r2SCAN + T-matrix and Boltzmann transport run on ZnInGaO4 (space group R3m), B on O's site, ordered model, (3 Ga + 1 Zn)-coordinated O site, charge +3, B relaxed off the site, like an interstitial beside a vacancy, no free-carrier scattering, 1e20 defects/cm³, averaged over directions (remark: this method missed its lab check on dopants that give free carriers; the defect's scattering is probably a little low; the real, disordered material conducts heat much less well; probably a little high, from the phonon mesh; its structure depends on the supercell's size) finished: reduction of the lattice thermal conductivity at 300 K = 42 %, added thermal resistivity at 300 K = 30 m K/kW
binary-encounter-Bethe (BEB) theory on G0W0 levels//ωB97X-D3(BJ) run on gaseous MnH(CO), name: carbonylhydridomanganese (remark: not checked against measurements) finished: peak total electron-impact ionization cross section = 7.67 Å², electron energy at the peak of the ionization cross section = 86 eV
PBE0-D3(BJ)//ωB97X-D3(BJ) run on gas-phase ion-pair formation e⁻ + SeMe(SMe) → SeMe⁻ + SMe⁺ (rearranged) + e⁻ (remark: not checked against measurements) finished: thermochemical threshold energy at 0 K = 8.77 eV
ωB97M-V//ωB97X-D3(BJ) run on reactant complex of the gas-phase reaction Hf(MeCp)2(CH3)2 + Si(OH)(CH3)(OSiH3)2 → Hf(OSi(CH3)(OSiH3)2)(MeCp)2(CH3) + CH4, singlet; second reactant: a molecular model of a silanol beside a methyl; surface modeled: a low-k organosilicate (remark: not checked against measurements) finished: enthalpy at 298 K relative to the separated reactants = -28.9 kJ/mol
DD-PBE0 on HSE06 geometries run on tetragonal rutile tin dioxide, F_O-In_Sn pair, charge +1, spin 1/2, about Cs symmetry, nucleus: Sn with 6 O at 2.05 to 2.08 Å, 4.87 Å from the atom with the most spin, mean of 2 alike finished: net spin on the atom (in its Voronoi cell) = 0.000 electrons
rev-vdW-DF2 run on diffusion of subsurface O toward the W(110) surface, the most weakly bound atom of an adsorbed layer of 10.5 O atoms/nm² (6 per cell), with the others left on the surface, from its most stable site 2.15 to 4.3 Å deep to that up to 2.15 Å deep (remark: not checked against measurements; not the effective barrier, as the route passes a lower minimum that would trap the atom) finished: energy of the saddle point relative to the starting site (without zero-point energy) = 0.66 eV
PBEsol on HSE06 geometries run on anatase titanium dioxide, vanadium replacing Ti, charge +2, spin 1/2, about C1 symmetry, nucleus: V with 6 O at 1.69 to 2.09 Å, part of the defect, 2.09 Å from the atom with the most spin (remark: transition-metal guests' couplings missed their lab check; a lower, rearranged state exists) finished: isotropic ⁵¹V hyperfine coupling a = -13.4 MHz, axial ⁵¹V hyperfine coupling b (A∥ = a + 2b) = 0.94 MHz
HSE06 hybrid DFT run on Si₃N₄/GaN structure with polar interfaces, Si atom (bonded to 2 N at 1.76 to 1.77 Å and 2 Si at 2.41 to 2.48 Å; 1.8 Å from the defect's centre; 4.5 Å into the amorphous Si3N4 from the interface at the Ga face (0001) of GaN) at an N vacancy (charge -1; 5.1 Å into the amorphous Si3N4 from the interface at the Ga face (0001) of GaN) in a stack (remark: one small model of the interface; includes a wider rearrangement of the stack; atoms move off their sites; a lower structure may be missing) finished: intrinsic-atomic-orbital (IAO) charge of Si (ground state) = 0.60 e
HSE06 on r2SCAN geometries run on a-Ga-Zn-O (cation ratio Ga:Zn = 1:2), H atom (of a hydroxyl; nearest O at 1.033 and 1.46 Å; its O has Ga at 1.99 Å (which has 3 O), Zn at 2.01 Å (4 O), Zn at 2.08 Å (4 O)) at interstitial H (charge -1; as a hydroxyl; nearest metals Ga at 2.4 Å, Zn at 2.5 Å, Zn at 2.5 Å, Zn at 2.7 Å and Zn at 2.7 Å) (remark: such values missed their lab check, which had only other elements; a learned potential made the glass; metals trap two of the electrons, and in HSE06 such forms are almost never as stable as charge +1; includes a lasting rearrangement of the glass) finished: quadrupole coupling C_Q of ²H = 0.129 MHz, field-gradient asymmetry η = 0.09
LAK on r2SCAN geometries run on amorphous phase of In-Ga-Zn-O with 3:2:1 cation stoichiometry, O atom (neighbours Ga at 1.85 Å (which has 4 O), Ga at 1.90 Å (3 O), Zn at 1.91 Å (3 O); 2.63 Å from the defect) at an O vacancy with one H 3.4 Å away (charge 0; as H on metal; the missing O was bonded to 1 Ga and 3 Zn; the metals nearest to the vacant site are Zn at 1.7 Å, Ga at 1.8 Å, Zn at 2.0 Å, In at 3.2 Å and Ga at 3.5 Å) (remark: not checked against measurements; a learned potential made the glass; this form is never the stable one in HSE06) finished: isotropic ¹⁷O hyperfine coupling = -45.0 MHz, principal ¹⁷O hyperfine value (smallest in size) = -33.7 MHz, principal ¹⁷O hyperfine value (middle in size) = -33.8 MHz, principal ¹⁷O hyperfine value (largest in size) = -67.6 MHz
HSE06 on r2SCAN geometries run on GaP (F-43m) with C on 6.25% of the P sites (1.5×10²¹ cm⁻³), periodic array of neutral dopants, at the undoped r2SCAN lattice, no spin-orbit coupling (remark: this method missed its lab check) finished: computed change in the band gap (undoped host with as many holes in jellium) = 0.012 eV, optical effective mass (undoped host with as many holes in jellium) = 0.475 m_e, unscreened plasma energy (undoped host with as many holes in jellium) = 2.12 eV
ωB97X-D3(BJ) run on transition state of the gas-phase ligand exchange Ni(CH2CHCH2)Cp + BCl3 → NiCpCl + BCl2CH2CHCH2, singlet path, step 1 of 2 (remark: spin-contaminated) finished: Ni-C distance (bond that the reaction breaks) = 2.04 Å, Ni-C Mayer bond order (bond that the reaction breaks) = 1.20, B-Cl distance (bond that the reaction breaks) = 1.90 Å, B-Cl Mayer bond order (bond that the reaction breaks) = 0.98, Ni-Cl distance (bond that the reaction forms) = 3.03 Å, Ni-Cl Mayer bond order (bond that the reaction forms) = 0.15
rev-vdW-DF2 run on Ru(acac) adsorbed on Al-terminated RuAl(100) precovered with 7.4 Al per nm², 1.61 nm² cell, acac: acetylacetonate (remark: this method missed its lab check on clean surfaces; the surface itself rearranges; the clean surface's cell may differ in width) finished: change in adsorption energy from the clean surface (positive if weaker) = -0.89 eV
r2SCAN ΔSCF on r2SCAN+rVV10 geometries run on amorphous SiO₂ with a surface fluorine density of 4.1 nm⁻², Hf atom (bonded to 4 N, and to O of the surface) of intact adsorbed Hf(NEtMe)4, coverage 0.69 per nm² (remark: its lab check passed, but had no case like this; one small patch, and a learned potential made the glass; the surface is metastable, as it has a lower form; its calibration, in a metal, may not carry over; less sure for a transition metal in a compound) finished: core-level Hf 4f7/2 binding energy (from the vacuum level of the adsorbate-free surface, calibrated to one measured line) = 21.23 eV
LAK on r2SCAN geometries run on a-In-Zn-O (cation ratio In:Zn = 2:1), O atom (bonded to 3 In; to 2 In and 1 Zn without the defect; 3.57 Å from the defect) at an O vacancy holding one H (charge +1; as H on metal; the missing O was bonded to 3 In and 1 Zn; nearest metals In at 2.3 Å, In at 2.4 Å, In at 2.4 Å, Zn at 2.7 Å and In at 2.9 Å) (remark: such values missed their lab check; a learned potential made the glass; the structure isn't a minimum in HSE06; includes a lasting rearrangement of the glass; the sign means little, as η is near 1) finished: quadrupole coupling C_Q of ¹⁷O = 3.70 MHz
DFT (PBEsol) run on P diffusion in bulk Ru (remark: the same calculation in r2SCAN missed its lab check) finished: activation energy including any defect formation = 3.96 eV
r2SCAN+rVV10 run on initially clean rutile GeO₂(110) with 8.4 adsorbed HF molecules per nm², 1.07 nm² cell (remark: from a provisional projection; sensitive to the slab's thickness) finished: mean H-O ICOHP (added H bonded to 1 O) = -8.92 eV, mean H-O bond order ICOBI (added H bonded to 1 O) = 0.70
PBE0-D3(BJ)/SMD//B3LYP-D4 with 12 explicit outer waters run on ligand substitution in water ([Sc(C₃H₂O₄)(H₂O)₄]⁺ + C₃H₂O₄²⁻ ⇄ [Sc(C₃H₂O₄)₂(H₂O)₂]⁻ + 2 H₂O), ligand, in any protonation state: malonate (remark: the same calculation in ωB97M-V/SMD missed its lab check; the method's mean absolute error on like measurements is 3.3 log units) finished: log10 of the binding constant at 25 °C = 5.3
r2SCAN on r2SCAN+rVV10 geometries run on surface-hydroxylated m-ZrO₂(1̄11) (4.5 OH_br/nm²), C atom (bonded to H, C and N; one of 2 alike) of intact adsorbed 1,3-dimethylimidazol-2-ylidene, coverage 0.75 per nm² (remark: a bond of the surface opens) finished: Bader charge of C (ground state) = 0.56 e, Bader charge of C (with the core hole, counting its charge) = -0.79 e, adsorbate's gain of Bader electrons with the core hole (which overstates the charge transfer) = 0.13
r2SCAN meta-GGA run on a-In-Zn-O (cation ratio In:Zn = 5:1), 60 In atoms, defect-free, quenched sample 4 (remark: such values missed their lab check, which had only other elements; a learned potential made the glass) finished: mean size of the quadrupole coupling C_Q of ¹¹⁵In (over all) = 188 MHz, mean size of the quadrupole coupling C_Q of ¹¹⁵In (over the 3 bonded to 4 O) = 260 MHz, mean size of the quadrupole coupling C_Q of ¹¹⁵In (over the 22 bonded to 5 O) = 207 MHz, mean size of the quadrupole coupling C_Q of ¹¹⁵In (over the 35 bonded to 6 O) = 170 MHz
HSE06 hybrid DFT run on substitutional carbon (C_O) with additional hydrogen near the a-SiO₂/a-InGaZnO₄ heterointerface, 1.7 Å into the amorphous InGaZnO4 from interface 1 (remark: one site in one model; the passivant doesn't stay bonded at the defect; its depth differs with its charge; this method missed its lab check) finished: isotropic C-13 hyperfine coupling of the atom with the most spin (charge state 0) = 128.1 MHz
RPBE//rev-vdW-DF2 run on the reaction Si(CH3)3(N(C(CH3)(NCH3))(CH3))* → Me-amd* + Si(CH3)3* on Ni(111), Me-amd: N,N'-dimethylacetamidinate (remark: not checked against measurements) finished: reaction energy (each species adsorbed separately) = -0.97 eV
HSE06 on r2SCAN geometries run on amorphous In-Ga-Zn oxide (In:Ga:Zn = 3:1:1), Zn atom (bonded to 5 O; to 4 O without the defect; 3.68 Å from the defect) at an O vacancy with one H 3.6 Å away (charge -1; as H on metal; the missing O was bonded to 2 In and 1 Zn; the metals nearest to the vacant site are In at 1.6 Å, In at 2.1 Å, In at 2.2 Å, Zn at 2.6 Å and Zn at 3.1 Å) (remark: such values missed their lab check; a learned potential made the glass; it may ionize in a larger cell; metals trap two of the electrons, and in HSE06 such forms are almost never as stable as charge +1) finished: quadrupole coupling C_Q of ⁶⁷Zn = -16.0 MHz
DFT (PBEsol) run on hydroxylated (0001) surface of α-Al₂O₃ at a bridging OH coverage of 15.3 nm⁻², band of the antisymmetric Si-C stretch of CH3 bonded to Si (mixed with the Al-O stretch of OH bonded to two Al; rock of CH3 bonded to Si; 2 modes per cell) at the reacting site before the step O-SiMe3* + TiCl4 → O-TiCl3* + SiMe3Cl (earlier: SiMe3(NMe2) binds at O-H and loses NMe2 as HNMe2), 1.4 nm² cell (remark: not checked against measurements) finished: infrared intensity (per cell, field normal to the surface) = 30 km/mol
r2SCAN meta-GGA run on trigonal yttrium oxyfluoride, Rh_Y finished: Bader charge of the Rh atom (defect charge -3) = 0.07 e, Bader charge of the Rh atom (defect charge -4) = -0.44 e
r2SCAN-D4//ωB97X-D3(BJ) run on gaseous MoCl3(NCMe), name: (acetonitrile)trichloromolybdenum (remark: not checked against measurements; the ion may have a lower form) finished: adiabatic electron affinity (the anion is rearranged) = 2.57 eV
rev-vdW-DF2 run on clean 2×1-reconstructed Si₀.₅Ge₀.₅(001) surface, band of the scissor of AsH2 bonded to Si (one mode per cell) at the reacting site after the step AsH3(g) → AsH2* + H* (at the two atoms of one dimer (bare Si and bare Si)), 2.5 nm² cell (remark: not checked against measurements; the product may have lower forms) finished: infrared intensity (per cell, field normal to the surface) = 0.8 km/mol
r2SCAN meta-GGA run on Al vacancy near the pseudomorphic Al₀.₅Ga₀.₅N/GaN(0001) interface, 1.6 Å into the Al0.5Ga0.5N from interface 1, the Ga face, (0001), of GaN against Al0.5Ga0.5N, at a site bonded to 4 N (remark: one site in one model; a metastable level in HSE06; the defect moves or rebonds away from this site; the same calculation in HSE06 missed its lab check) finished: transition level above valence band of GaN (+3/+2) = 0.41 eV
PBEsol on rescaled r2SCAN geometries run on zirconium disilicide (space group Cmcm, no. 63), substrate-free layer, 0.55 nm thick, parallel to the (001) plane, 3 atomic layers (remark: this method missed its lab check on elements' work functions) finished: work function = 4.34 eV
HSE06 on r2SCAN geometries run on a-Ga-Zn-O (cation ratio Ga:Zn = 1:1), Ga atom (bonded to 4 O at 1.82 to 1.86 Å), defect-free, quenched sample 7 (remark: such values missed their lab check; a learned potential made the glass) finished: quadrupole coupling C_Q of ⁷¹Ga = 7.7 MHz
HSE06 on r2SCAN geometries run on InP (space group F-43m), interstitial Ni at the P core of the 30° Shockley partial, Burgers vector 1/6⟨112⟩, line along ⟨110⟩, glide plane (111), core structure: glide set, with its core atoms paired along the line, one defect per 16.7 Å of line (remark: not checked against measurements) finished: most stable charge state (at the core, Fermi level at mid-gap) = -1 e, most stable charge state (in the bulk, Fermi level at mid-gap) = 1 e, transition level above the bulk valence band (+1/0, in the bulk) = 1.09 eV
r2SCAN ΔSCF run on gallium nitride, Mg_Ga-Sc_Ga pair, charge -1, atom: Sc with 4 N at 2.03 to 2.07 Å, part of the defect (remark: such values missed their lab check, which had only other elements) finished: core-level Sc 2p binding-energy shift (relative to Sc on Ga's site at charge 0) = -0.53 eV, initial-state part of the Sc 2p shift (relative to Sc on Ga's site at charge 0) = -0.55 eV, final-state (screening) part of the Sc 2p shift (relative to Sc on Ga's site at charge 0) = 0.02 eV